According to PBEsol, Ti$_{8}$In (space group I4/mmm) has an average volume per atom of 17 A^3/atom.